First-principles data

1. monoclinic ordered Sc₀.₁₂₅Al₀.₈₇₅N (space group No. 8), In_Al, alloy with ordered site occupancy, 2a crystallographic site with 4 adjacent nitrogen atoms, 1.91 Å away on average: hybrid DFT (HSE06) (remark: this charge state isn't settled) distance between In and its nearest neighbor N in the -2 charge state 2.20 Å, off-center displacement of In (charge state -2) 0.17 Å
2. beta-Si₃N₄, In_Si: DD-RSH-CAM distance between In and its nearest neighbor N in the 0 charge state 2.00 Å, off-center displacement of In (charge state 0) 0.13 Å, distance between In and its nearest neighbor N in the -1 charge state 2.02 Å, off-center displacement of In (charge state -1) 0.09 Å, distance between In and its nearest neighbor N in the -3 charge state 2.18 Å, off-center displacement of In (charge state -3) 1.89 Å